Relaxed structures from a DFT study of Nb on Pt's site at the 1/2⟨110⟩ edge dislocation in Pt (Fm-3m)

They can include metastable forms and reference structures, such as a clean host or a free molecule. Learned potentials proposed many of the starting structures, and made any amorphous part.

The defect in the dipole's cell (NbPt743), relaxed in PBEsol with the first 500 atoms held:
744
Lattice="43.3988 0 0 0.072 27.0599 2.4003 0 0 9.6012" pbc="T T T"
Pt 17.412 1.173 0.75
Pt 43.316 1.232 0.742
Pt 14.518 1.335 0.722
Pt 2.809 1.381 0.715
Pt 5.726 1.518 0.681
Pt 11.602 1.488 0.688
Pt 8.665 1.58 0.66
Pt 23.445 7.534 0.747
Pt 37.28 7.6 0.739
Pt 20.682 7.667 0.737
Pt 40.041 7.738 0.734
Pt 17.937 7.819 0.743
Pt 42.781 7.883 0.747
Pt 34.682 0.78 0.806
Pt 37.563 0.927 0.787
Pt 40.439 1.08 0.767
Pt 26.212 7.436 0.76
Pt 28.977 7.391 0.767
Pt 31.743 7.41 0.764
Pt 34.511 7.485 0.752
Pt 2.082 8.025 0.79
Pt 15.229 7.973 0.779
Pt 12.57 8.113 0.848
Pt 4.732 8.146 0.865
Pt 9.952 8.165 0.94
Pt 7.347 8.165 0.953
Pt 4.16 3.632 1.438
Pt 13.181 3.594 1.448
Pt 7.147 3.736 1.368
Pt 10.206 3.72 1.379
Pt 38.896 3.206 1.547
Pt 18.976 3.287 1.53
Pt 16.093 3.446 1.497
Pt 41.762 3.354 1.523
Pt 1.244 3.5 1.489
Pt 27.537 2.889 1.6
Pt 30.361 2.869 1.604
Pt 33.193 2.94 1.588
Pt 24.699 2.99 1.579
Pt 21.845 3.13 1.555
Pt 36.039 3.062 1.568
Pt 33.1 9.714 1.558
Pt 35.837 9.81 1.553
Pt 38.565 9.943 1.554
Pt 19.439 10.027 1.564
Pt 41.279 10.098 1.567
Pt 16.738 10.197 1.588
Pt 0.58 10.257 1.594
Pt 3.273 10.402 1.622
Pt 14.047 10.358 1.616
Pt 5.969 10.489 1.647
Pt 11.354 10.469 1.641
Pt 38.444 16.843 1.582
Pt 41.15 17.002 1.604
Pt 0.471 17.15 1.611
Pt 14.154 17.236 1.605
Pt 3.203 17.269 1.608
Pt 5.941 17.346 1.603
Pt 11.42 17.329 1.602
Pt 8.681 17.368 1.6
Pt 8.66 10.507 1.666
Pt 8.688 5.866 1.974
Pt 5.533 5.843 2.118
Pt 2.531 5.758 2.249
Pt 11.842 5.82 2.151
Pt 20.533 5.422 2.327
Pt 37.377 5.354 2.34
Pt 40.203 5.492 2.32
Pt 17.694 5.571 2.301
Pt 43.044 5.632 2.295
Pt 14.817 5.712 2.26
Pt 4.418 26.31 2.348
Pt 28.963 5.125 2.381
Pt 31.757 5.147 2.376
Pt 26.166 5.177 2.37
Pt 34.561 5.232 2.36
Pt 23.356 5.284 2.35
Pt 37.163 12.164 2.366
Pt 39.872 12.318 2.374
Pt 42.578 12.48 2.388
Pt 1.885 12.632 2.4
Pt 15.444 12.582 2.395
Pt 4.597 12.744 2.408
Pt 12.735 12.714 2.404
Pt 7.311 12.796 2.412
Pt 10.022 12.786 2.411
Pt 39.657 19.212 2.425
Pt 42.407 19.356 2.429
Pt 1.774 19.486 2.419
Pt 4.543 19.587 2.405
Pt 7.31 19.64 2.396
Pt 10.076 19.632 2.397
Pt 12.842 19.562 2.407
Pt 36.299 25.715 2.437
Pt 39.183 25.865 2.411
Pt 42.058 26.018 2.387
Pt 15.921 26.121 2.374
Pt 1.537 26.17 2.368
Pt 13.036 26.275 2.353
Pt 1.36 1.307 3.129
Pt 15.967 1.255 3.136
Pt 13.063 1.415 3.107
Pt 4.264 1.453 3.1
Pt 10.136 1.548 3.07
Pt 7.193 1.566 3.065
Pt 35.895 7.538 3.145
Pt 22.062 7.597 3.141
Pt 19.306 7.742 3.137
Pt 38.662 7.667 3.135
Pt 41.415 7.81 3.138
Pt 33.243 0.714 3.218
Pt 36.123 0.852 3.197
Pt 39.002 1.004 3.178
Pt 18.854 1.091 3.163
Pt 41.877 1.156 3.155
Pt 27.594 7.406 3.165
Pt 30.36 7.392 3.167
Pt 33.126 7.441 3.159
Pt 24.828 7.48 3.154
Pt 16.577 7.897 3.157
Pt 0.738 7.955 3.165
Pt 13.893 8.047 3.209
Pt 3.413 8.092 3.224
Pt 38.496 14.54 3.175
Pt 41.202 14.703 3.189
Pt 0.512 14.858 3.198
Pt 14.113 14.948 3.196
Pt 3.228 14.984 3.2
Pt 11.395 15.045 3.199
Pt 5.949 15.063 3.201
Pt 8.673 15.086 3.201
Pt 40.861 21.53 3.245
Pt 0.288 21.669 3.225
Pt 3.105 21.793 3.205
Pt 14.31 21.76 3.21
Pt 5.91 21.883 3.187
Pt 8.705 21.911 3.182
Pt 11.502 21.864 3.191
Pt 6.042 8.174 3.312
Pt 11.258 8.158 3.294
Pt 38.017 21.391 3.272
Pt 8.649 8.152 3.365
Pt 5.642 3.694 3.805
Pt 8.679 3.743 3.753
Pt 11.704 3.664 3.817
Pt 20.412 3.208 3.944
Pt 40.328 3.28 3.936
Pt 17.537 3.367 3.915
Pt 43.2 3.428 3.908
Pt 14.642 3.522 3.876
Pt 2.696 3.568 3.866
Pt 28.95 2.867 4.005
Pt 31.775 2.895 3.998
Pt 34.614 2.997 3.978
Pt 23.274 3.057 3.967
Pt 37.467 3.132 3.958
Pt 34.469 9.757 3.956
Pt 37.202 9.873 3.952
Pt 39.924 10.019 3.959
Pt 18.087 10.111 3.975
Pt 42.631 10.178 3.98
Pt 1.927 10.334 4.009
Pt 15.392 10.281 4.002
Pt 12.701 10.422 4.028
Pt 4.62 10.455 4.034
Pt 39.795 16.923 3.995
Pt 42.508 17.078 4.01
Pt 1.836 17.214 4.011
Pt 4.572 17.314 4.006
Pt 12.788 17.289 4.004
Pt 7.311 17.365 4.002
Pt 10.051 17.356 4.001
Pt 39.298 23.667 4.043
Pt 42.165 23.816 4.018
Pt 15.818 23.917 4.005
Pt 1.624 23.961 3.997
Pt 4.471 24.086 3.977
Pt 12.964 24.055 3.982
Pt 7.304 24.162 3.959
Pt 10.127 24.151 3.961
Pt 7.317 10.505 4.061
Pt 10.005 10.495 4.056
Pt 7.119 5.864 4.41
Pt 10.266 5.852 4.442
Pt 4.008 5.808 4.603
Pt 13.348 5.773 4.622
Pt 21.946 5.351 4.739
Pt 38.789 5.422 4.731
Pt 19.116 5.496 4.715
Pt 16.263 5.643 4.684
Pt 41.62 5.563 4.709
Pt 1.079 5.698 4.677
Pt 11.596 26.341 4.74
Pt 5.856 26.368 4.736
Pt 8.725 26.417 4.723
Pt 27.565 5.142 4.778
Pt 30.359 5.126 4.781
Pt 24.762 5.225 4.761
Pt 33.158 5.183 4.77
Pt 35.968 5.289 4.751
Pt 35.806 12.097 4.764
Pt 38.518 12.239 4.769
Pt 41.225 12.399 4.781
Pt 16.796 12.501 4.79
Pt 0.532 12.559 4.795
Pt 3.24 12.694 4.805
Pt 14.09 12.654 4.8
Pt 5.954 12.777 4.811
Pt 8.666 12.799 4.812
Pt 11.379 12.758 4.808
Pt 38.292 19.139 4.814
Pt 41.029 19.284 4.829
Pt 0.39 19.424 4.825
Pt 3.159 19.541 4.813
Pt 14.225 19.51 4.814
Pt 5.927 19.62 4.8
Pt 8.693 19.644 4.795
Pt 11.458 19.604 4.801
Pt 37.743 25.79 4.824
Pt 40.621 25.941 4.799
Pt 17.364 26.039 4.785
Pt 0.098 26.094 4.778
Pt 2.978 26.243 4.759
Pt 14.478 26.2 4.764
Pt 43.316 1.232 5.543
Pt 14.518 1.335 5.522
Pt 2.809 1.381 5.516
Pt 5.725 1.518 5.482
Pt 11.602 1.488 5.488
Pt 8.665 1.58 5.461
Pt 23.445 7.534 5.547
Pt 37.28 7.6 5.54
Pt 20.682 7.667 5.538
Pt 40.041 7.738 5.535
Pt 17.937 7.819 5.544
Pt 42.781 7.883 5.548
Pt 34.682 0.78 5.607
Pt 37.563 0.927 5.588
Pt 40.439 1.08 5.568
Pt 17.412 1.173 5.55
Pt 26.212 7.436 5.561
Pt 28.977 7.391 5.568
Pt 31.743 7.41 5.564
Pt 34.511 7.485 5.552
Pt 2.082 8.025 5.591
Pt 15.229 7.973 5.579
Pt 12.57 8.113 5.649
Pt 37.144 14.462 5.569
Pt 39.849 14.621 5.582
Pt 42.556 14.782 5.594
Pt 1.869 14.926 5.6
Pt 15.47 14.881 5.594
Pt 4.588 15.03 5.601
Pt 12.755 15.003 5.598
Pt 7.311 15.082 5.602
Pt 10.034 15.073 5.6
Pt 42.275 21.6 5.635
Pt 1.698 21.734 5.615
Pt 4.509 21.844 5.595
Pt 12.904 21.818 5.6
Pt 7.308 21.906 5.583
Pt 10.102 21.896 5.585
Pt 4.732 8.146 5.665
Pt 9.952 8.165 5.741
Pt 39.442 21.459 5.657
Pt 7.347 8.165 5.753
Pt 4.16 3.632 6.238
Pt 13.181 3.594 6.249
Pt 7.147 3.735 6.168
Pt 10.206 3.72 6.18
Pt 38.896 3.205 6.348
Pt 18.976 3.287 6.331
Pt 16.093 3.446 6.298
Pt 41.762 3.354 6.324
Pt 1.244 3.5 6.29
Pt 27.537 2.889 6.4
Pt 30.361 2.869 6.405
Pt 33.193 2.94 6.389
Pt 24.699 2.99 6.379
Pt 21.845 3.13 6.356
Pt 36.039 3.062 6.368
Pt 33.1 9.714 6.358
Pt 35.837 9.81 6.354
Pt 38.565 9.943 6.354
Pt 19.439 10.027 6.365
Pt 41.279 10.098 6.368
Pt 16.738 10.197 6.388
Pt 0.58 10.257 6.395
Pt 3.273 10.402 6.422
Pt 14.048 10.358 6.416
Pt 5.969 10.489 6.448
Pt 11.354 10.469 6.441
Pt 38.444 16.843 6.382
Pt 41.15 17.002 6.404
Pt 0.471 17.15 6.412
Pt 14.154 17.236 6.406
Pt 3.203 17.269 6.409
Pt 5.941 17.346 6.404
Pt 11.42 17.329 6.403
Pt 8.681 17.368 6.401
Pt 40.733 23.742 6.43
Pt 0.196 23.89 6.408
Pt 3.049 24.027 6.387
Pt 14.389 23.989 6.393
Pt 5.89 24.133 6.367
Pt 11.543 24.111 6.371
Pt 8.715 24.169 6.358
Pt 8.66 10.507 6.466
Pt 37.859 23.594 6.459
Pt 8.688 5.866 6.775
Pt 5.533 5.843 6.918
Pt 2.531 5.758 7.05
Pt 11.842 5.82 6.951
Pt 20.533 5.422 7.128
Pt 37.377 5.354 7.141
Pt 40.203 5.492 7.121
Pt 17.694 5.571 7.102
Pt 43.044 5.632 7.095
Pt 14.817 5.712 7.061
Pt 4.418 26.31 7.148
Pt 7.292 26.408 7.126
Pt 10.159 26.393 7.129
Pt 28.963 5.125 7.181
Pt 31.757 5.147 7.177
Pt 26.166 5.177 7.171
Pt 34.561 5.232 7.161
Pt 23.356 5.284 7.151
Pt 37.163 12.164 7.166
Pt 39.872 12.318 7.175
Pt 42.578 12.48 7.188
Pt 1.885 12.632 7.2
Pt 15.444 12.582 7.196
Pt 4.597 12.744 7.208
Pt 12.735 12.714 7.205
Pt 7.311 12.796 7.213
Pt 10.022 12.786 7.211
Pt 39.657 19.212 7.225
Pt 42.407 19.356 7.229
Pt 1.774 19.486 7.22
Pt 4.543 19.587 7.206
Pt 7.31 19.64 7.197
Pt 10.076 19.632 7.197
Pt 12.842 19.562 7.208
Pt 36.299 25.715 7.237
Pt 39.183 25.865 7.211
Pt 42.058 26.018 7.188
Pt 15.921 26.121 7.175
Pt 1.537 26.17 7.169
Pt 13.036 26.275 7.153
Pt 1.36 1.307 7.93
Pt 15.967 1.255 7.937
Pt 13.063 1.415 7.907
Pt 4.264 1.453 7.901
Pt 10.136 1.548 7.87
Pt 7.193 1.566 7.866
Pt 35.895 7.538 7.946
Pt 22.062 7.597 7.942
Pt 19.306 7.742 7.938
Pt 38.662 7.667 7.936
Pt 41.415 7.81 7.938
Pt 33.243 0.714 8.018
Pt 36.123 0.852 7.997
Pt 39.002 1.004 7.978
Pt 18.854 1.091 7.963
Pt 41.877 1.156 7.956
Pt 27.594 7.406 7.965
Pt 30.36 7.392 7.967
Pt 33.126 7.441 7.959
Pt 24.828 7.48 7.954
Pt 16.577 7.897 7.957
Pt 0.738 7.955 7.966
Pt 13.893 8.047 8.01
Pt 3.413 8.092 8.025
Pt 38.496 14.54 7.975
Pt 41.202 14.703 7.989
Pt 0.512 14.858 7.998
Pt 14.113 14.948 7.997
Pt 3.228 14.984 8.001
Pt 11.395 15.045 7.999
Pt 5.949 15.063 8.002
Pt 8.673 15.086 8.002
Pt 40.861 21.53 8.046
Pt 0.288 21.669 8.025
Pt 3.105 21.793 8.005
Pt 14.31 21.76 8.011
Pt 5.91 21.883 7.988
Pt 8.705 21.911 7.982
Pt 11.502 21.864 7.991
Pt 6.042 8.174 8.112
Pt 11.258 8.158 8.095
Pt 38.017 21.391 8.072
Pt 8.649 8.152 8.166
Pt 5.642 3.694 8.605
Pt 8.679 3.743 8.554
Pt 11.704 3.664 8.617
Pt 20.412 3.208 8.744
Pt 40.328 3.28 8.737
Pt 17.537 3.367 8.716
Pt 43.2 3.428 8.709
Pt 14.642 3.523 8.676
Pt 2.696 3.568 8.667
Pt 28.95 2.867 8.806
Pt 31.775 2.895 8.799
Pt 34.614 2.997 8.779
Pt 23.274 3.057 8.768
Pt 37.467 3.132 8.758
Pt 34.469 9.757 8.756
Pt 37.202 9.873 8.753
Pt 39.924 10.019 8.759
Pt 18.087 10.111 8.775
Pt 42.631 10.178 8.78
Pt 1.927 10.334 8.809
Pt 15.392 10.281 8.803
Pt 12.701 10.422 8.828
Pt 4.62 10.455 8.834
Pt 39.795 16.923 8.795
Pt 42.508 17.078 8.81
Pt 1.836 17.214 8.811
Pt 4.572 17.314 8.806
Pt 12.788 17.289 8.805
Pt 7.311 17.365 8.802
Pt 10.051 17.356 8.802
Pt 39.298 23.667 8.844
Pt 42.165 23.816 8.819
Pt 15.818 23.917 8.805
Pt 1.624 23.961 8.798
Pt 4.471 24.086 8.777
Pt 12.964 24.055 8.782
Pt 7.304 24.162 8.76
Pt 10.127 24.151 8.762
Pt 7.317 10.505 8.862
Pt 10.005 10.495 8.857
Pt 7.119 5.864 9.211
Pt 10.266 5.852 9.242
Pt 4.008 5.808 9.403
Pt 13.348 5.773 9.423
Pt 21.946 5.351 9.539
Pt 38.789 5.422 9.531
Pt 19.116 5.496 9.516
Pt 16.263 5.643 9.485
Pt 41.62 5.563 9.51
Pt 1.079 5.698 9.477
Pt 11.596 26.341 9.541
Pt 5.856 26.368 9.536
Pt 8.725 26.417 9.523
Pt 27.565 5.142 9.578
Pt 30.359 5.126 9.581
Pt 24.762 5.225 9.562
Pt 33.158 5.183 9.57
Pt 35.968 5.289 9.551
Pt 35.806 12.097 9.564
Pt 38.518 12.239 9.57
Pt 41.225 12.399 9.581
Pt 16.796 12.501 9.59
Pt 0.532 12.559 9.595
Pt 3.24 12.694 9.605
Pt 14.09 12.654 9.601
Pt 5.954 12.777 9.611
Pt 8.666 12.799 9.613
Pt 11.379 12.758 9.609
Pt 38.292 19.139 9.614
Pt 41.029 19.284 9.63
Pt 0.39 19.424 9.626
Pt 3.159 19.541 9.613
Pt 14.225 19.51 9.614
Pt 5.927 19.62 9.6
Pt 8.693 19.644 9.596
Pt 11.458 19.604 9.602
Pt 37.743 25.79 9.624
Pt 40.621 25.941 9.599
Pt 17.364 26.039 9.586
Pt 0.098 26.094 9.578
Pt 2.978 26.243 9.559
Pt 14.478 26.2 9.565
Pt 37.144 14.462 10.369
Pt 39.849 14.621 10.383
Pt 42.556 14.782 10.395
Pt 1.869 14.926 10.4
Pt 15.47 14.881 10.395
Pt 4.588 15.03 10.401
Pt 12.755 15.003 10.398
Pt 7.311 15.082 10.402
Pt 10.034 15.073 10.401
Pt 42.275 21.6 10.436
Pt 1.698 21.734 10.415
Pt 4.509 21.844 10.396
Pt 12.904 21.818 10.4
Pt 7.308 21.906 10.383
Pt 10.102 21.896 10.385
Pt 39.443 21.459 10.458
Pt 40.733 23.742 11.23
Pt 0.196 23.89 11.208
Pt 3.049 24.027 11.188
Pt 14.389 23.989 11.194
Pt 5.89 24.133 11.167
Pt 11.543 24.111 11.171
Pt 8.715 24.169 11.158
Pt 37.859 23.594 11.26
Pt 7.292 26.408 11.927
Pt 10.159 26.393 11.93
Pt 28.939 0.63 0.842
Pt 26.064 0.7 0.825
Pt 31.812 0.668 0.83
Pt 23.186 0.84 0.796
Pt 20.301 1.005 0.773
Pt 30.35 16.528 1.497
Pt 27.658 16.603 1.491
Pt 33.052 16.568 1.523
Pt 24.974 16.669 1.519
Pt 27.621 9.688 1.562
Pt 30.359 9.667 1.562
Pt 24.887 9.759 1.559
Pt 22.157 9.868 1.557
Pt 35.749 16.685 1.55
Pt 22.271 16.751 1.553
Pt 19.576 16.931 1.58
Pt 16.872 17.098 1.598
Nb 26.362 18.912 2.234
Pt 28.988 18.904 2.181
Pt 31.644 18.85 2.251
Pt 34.274 18.929 2.336
Pt 23.757 18.988 2.333
Pt 26.28 12.017 2.36
Pt 28.998 11.96 2.357
Pt 31.721 11.968 2.358
Pt 34.445 12.041 2.361
Pt 23.563 12.1 2.362
Pt 20.852 12.238 2.367
Pt 18.147 12.413 2.381
Pt 21.05 19.144 2.401
Pt 36.937 19.065 2.396
Pt 18.332 19.307 2.421
Pt 15.599 19.45 2.419
Pt 21.704 25.783 2.424
Pt 18.811 25.954 2.396
Pt 27.539 25.502 2.504
Pt 30.484 25.489 2.506
Pt 24.613 25.616 2.461
Pt 33.4 25.573 2.47
Pt 30.359 14.244 3.142
Pt 27.648 14.288 3.138
Pt 33.075 14.283 3.15
Pt 24.941 14.357 3.146
Pt 27.499 0.65 3.235
Pt 30.378 0.637 3.244
Pt 24.623 0.764 3.209
Pt 21.742 0.922 3.186
Pt 35.788 14.39 3.162
Pt 22.229 14.456 3.16
Pt 19.526 14.628 3.173
Pt 16.823 14.801 3.188
Pt 17.127 21.631 3.235
Pt 22.868 21.323 3.295
Pt 35.121 21.266 3.327
Pt 19.963 21.476 3.255
Pt 26.004 21.204 3.539
Pt 32.111 21.185 3.46
Pt 29.032 21.187 3.6
Pt 29.019 16.549 3.886
Pt 31.708 16.541 3.911
Pt 26.322 16.635 3.876
Pt 34.403 16.621 3.938
Pt 23.61 16.683 3.938
Pt 26.119 2.93 3.991
Pt 26.253 9.718 3.958
Pt 28.989 9.672 3.96
Pt 31.729 9.686 3.959
Pt 23.521 9.81 3.955
Pt 20.795 9.945 3.958
Pt 20.921 16.843 3.969
Pt 37.095 16.763 3.967
Pt 18.226 17.02 3.993
Pt 15.515 17.172 4.005
Pt 18.689 23.761 4.03
Pt 24.49 23.431 4.109
Pt 33.499 23.393 4.137
Pt 36.415 23.521 4.08
Pt 21.576 23.59 4.06
Pt 30.534 23.323 4.215
Pt 27.521 23.35 4.218
Pt 27.701 18.911 4.573
Pt 30.323 18.869 4.598
Pt 25.081 18.934 4.671
Pt 32.942 18.882 4.692
Pt 24.921 12.047 4.761
Pt 27.638 11.977 4.757
Pt 30.359 11.956 4.757
Pt 33.084 11.999 4.76
Pt 22.206 12.162 4.764
Pt 19.499 12.327 4.773
Pt 35.594 18.995 4.772
Pt 22.42 19.068 4.758
Pt 19.717 19.23 4.813
Pt 16.98 19.384 4.826
Pt 23.144 25.702 4.841
Pt 20.253 25.87 4.81
Pt 26.058 25.546 4.878
Pt 29.02 25.489 4.917
Pt 31.95 25.521 4.896
Pt 34.855 25.642 4.854
Pt 29.003 14.244 5.54
Pt 26.294 14.289 5.544
Pt 31.717 14.255 5.546
Pt 28.931 0.621 5.64
Pt 26.058 0.697 5.625
Pt 31.811 0.666 5.635
Pt 23.186 0.841 5.599
Pt 20.3 1.007 5.576
Pt 34.432 14.331 5.556
Pt 23.584 14.386 5.554
Pt 20.879 14.542 5.568
Pt 18.176 14.719 5.581
Pt 18.551 21.556 5.649
Pt 15.721 21.699 5.626
Pt 24.308 21.252 5.74
Pt 36.58 21.324 5.693
Pt 21.399 21.397 5.673
Pt 33.643 21.217 5.777
Pt 27.483 21.191 5.994
Pt 30.546 21.167 5.97
Pt 30.356 16.529 6.295
Pt 24.966 16.622 6.307
Pt 27.664 16.555 6.274
Pt 33.053 16.573 6.326
Pt 27.621 9.682 6.359
Pt 30.36 9.668 6.36
Pt 24.886 9.752 6.356
Pt 22.156 9.87 6.355
Pt 35.748 16.688 6.353
Pt 22.271 16.758 6.354
Pt 19.579 16.937 6.383
Pt 16.875 17.102 6.401
Pt 20.135 23.678 6.448
Pt 17.255 23.843 6.419
Pt 25.958 23.358 6.543
Pt 23.026 23.507 6.488
Pt 34.964 23.453 6.507
Pt 29.008 23.321 6.629
Pt 32.024 23.341 6.577
Pt 26.397 18.882 7.037
Pt 29.027 18.869 6.989
Pt 31.631 18.853 7.051
Pt 34.26 18.931 7.135
Pt 23.744 18.979 7.128
Pt 28.998 11.949 7.158
Pt 26.279 11.988 7.165
Pt 31.723 11.967 7.157
Pt 34.446 12.042 7.161
Pt 23.563 12.09 7.163
Pt 20.85 12.238 7.166
Pt 18.146 12.415 7.181
Pt 36.935 19.065 7.197
Pt 21.08 19.15 7.2
Pt 18.361 19.311 7.223
Pt 15.607 19.451 7.22
Pt 21.7 25.787 7.228
Pt 18.812 25.956 7.199
Pt 27.514 25.495 7.289
Pt 30.48 25.484 7.311
Pt 24.597 25.615 7.258
Pt 33.404 25.574 7.276
Pt 30.36 14.232 7.943
Pt 24.939 14.324 7.947
Pt 27.649 14.252 7.94
Pt 27.499 0.648 8.035
Pt 30.367 0.628 8.037
Pt 24.627 0.765 8.013
Pt 21.744 0.922 7.987
Pt 33.075 14.284 7.951
Pt 35.788 14.391 7.963
Pt 22.23 14.451 7.962
Pt 19.527 14.63 7.974
Pt 16.823 14.803 7.988
Pt 17.138 21.63 8.037
Pt 22.872 21.319 8.122
Pt 35.128 21.264 8.124
Pt 19.987 21.479 8.069
Pt 25.834 21.203 8.227
Pt 32.126 21.184 8.258
Pt 28.982 21.159 8.394
Pt 29.005 16.527 8.684
Pt 31.7 16.536 8.712
Pt 26.315 16.573 8.688
Pt 34.399 16.622 8.738
Pt 23.618 16.673 8.737
Pt 26.12 2.931 8.791
Pt 26.253 9.711 8.763
Pt 28.989 9.664 8.761
Pt 31.731 9.681 8.759
Pt 23.522 9.804 8.756
Pt 20.794 9.939 8.757
Pt 20.927 16.844 8.769
Pt 37.095 16.763 8.767
Pt 18.229 17.021 8.793
Pt 15.515 17.172 8.804
Pt 18.696 23.762 8.833
Pt 24.499 23.432 8.929
Pt 33.5 23.393 8.94
Pt 36.416 23.521 8.881
Pt 21.59 23.594 8.87
Pt 27.454 23.315 8.984
Pt 30.51 23.306 9.001
Pt 27.69 18.878 9.415
Pt 30.318 18.85 9.419
Pt 25.071 18.913 9.501
Pt 32.939 18.878 9.496
Pt 30.365 11.939 9.555
Pt 24.92 12.045 9.565
Pt 27.639 11.971 9.562
Pt 33.086 11.996 9.56
Pt 22.2 12.144 9.561
Pt 19.497 12.324 9.573
Pt 35.592 18.995 9.569
Pt 22.414 19.061 9.582
Pt 19.72 19.231 9.619
Pt 16.981 19.382 9.62
Pt 23.157 25.701 9.645
Pt 20.258 25.871 9.613
Pt 26.063 25.545 9.682
Pt 28.989 25.462 9.702
Pt 31.936 25.514 9.691
Pt 34.855 25.642 9.655
Pt 29.007 14.234 10.338
Pt 31.716 14.248 10.347
Pt 26.295 14.314 10.345
Pt 34.432 14.329 10.356
Pt 23.58 14.376 10.352
Pt 20.877 14.534 10.366
Pt 18.176 14.717 10.381
Pt 18.549 21.554 10.448
Pt 15.718 21.698 10.421
Pt 36.58 21.323 10.495
Pt 21.428 21.4 10.487
Pt 33.646 21.215 10.576
Pt 24.425 21.27 10.605
Pt 30.564 21.165 10.738
Pt 27.494 21.162 10.769
Pt 20.136 23.675 11.245
Pt 17.252 23.841 11.217
Pt 23.049 23.508 11.291
Pt 34.962 23.453 11.307
Pt 29.013 23.316 11.424
Pt 32.016 23.34 11.37
Pt 26.017 23.368 11.382
